Simulation summary

Formula & Case & Theory & Remark & Result \\
\hline
HfF$_4$(100) & ligand transfer F* + AlCl(CH3)2 → CH3* + AlFCl(CH3), which hands CH3 to a top Hf atom (originally bonded to 6 F; already with 2 CH3 in place of as many F), surface unit cell of 1.52 nm² & r2SCAN+rVV10 & not checked against measurements & adsorption energy before reaction (negative if bound) -1.60 eV; reaction energy ΔE = E(separated products) − E(separated reactants), lowest-energy surface structure found 1.12 eV \\
cluster of 3 Sn atoms on freestanding single-layer MoS$_2$ with one S vacancy per 16 top-layer S sites & prior to any reaction with the substrate & r2SCAN+rVV10 & this method missed its lab check; the flat form isn't level & E(heaped or upright) − E(flat-lying) 0.28 eV \\
O vacancy with one H inside, in amorphous InSiO (cation ratio In:Si = 14:1) & site-averaged, Fermi level at the conduction band minimum (n-type limit), ½O$_2$ and ½H$_2$ references & DD-PBE0 & a learned potential made the glass; not checked against measurements & E^f (q = +1) 2.93 eV \\
c-In$_2$O$_3$ & B$_{In}$ center, In site of C2 symmetry, charge state +3, 1 unpaired electrons, B displaced off the site, carrier scattering excluded, 1×10^20 cm^-3 defects & HSE06 (partly with r2SCAN force constants) + T-matrix and Boltzmann transport & the same calculation in r2SCAN missed its lab check on dopants that give free carriers; the defect's scattering is probably a little low; leaves out scattering by the defect's spin or reorientation & mean phonon-defect scattering rate at 0.5 THz (force-constant perturbation only) 0.14 ns⁻¹; mean phonon-defect scattering rate at 1 THz (force-constant perturbation only) 2.5 ns⁻¹; mean phonon-defect scattering rate at 1.5 THz (force-constant perturbation only) 16 ns⁻¹; mean phonon-defect scattering rate at 2 THz (force-constant perturbation only) 67 ns⁻¹; mean phonon-defect scattering rate at 3 THz (force-constant perturbation only) 150 ns⁻¹; mean phonon-defect scattering rate at 4 THz (force-constant perturbation only) 130 ns⁻¹ \\